- lutetium niobium oxide (LuNbO₄) [C2/m]: r²SCAN (remark: doubtful) direction-averaged lattice contribution to the thermal conductivity at 300 K 6.221 W m-1 K-1, Tr(κ_L)/3 at 300 K with zero isotopic mass variance 6.224 W m-1 K-1
- indium gold antimonide (In₄AuSb₅) [I4̄]: r²SCAN cell volume per atom 33.9 Å^3/atom
- NaAlSnTeSe₃ [P1]: LDA cell volume per atom 29.1 Å^3/atom
- In₂Ga₂As₃Sb [P3m1], at 0.5 GPa: SevenNet-0 (machine-learned potential) (remark: without LO-TO splitting) highest-frequency Γ mode without LO–TO splitting 218 cm^-1
- MgZn2O3 [I-4m2], at 4 GPa: r²SCAN direction-averaged lattice contribution to the thermal conductivity at 300 K 33.73 W m-1 K-1, κ_L (⊥ c, 300 K) 37.23 W m-1 K-1, Tr(κ_L)/3 at 300 K with zero isotopic mass variance 36.72 W m-1 K-1
- titanium tantalum niobium nitride (TiTa₂Nb₃N₆) [P3m1]: optPBE-vdW average DOS within approximately ±0.4 eV of the Fermi level 0.318 states/eV per atom
- ordered Sc₀.₅Ga₀.₅N [Pmc2₁]: GGA-PBEsol cell volume per atom 12.6 Å^3/atom
- CaPb2SnTe4 [P4/mmm], +1.2% biaxial strain in the (001) plane: GGA-PBEsol calculated minimum vertical band gap 0.821 eV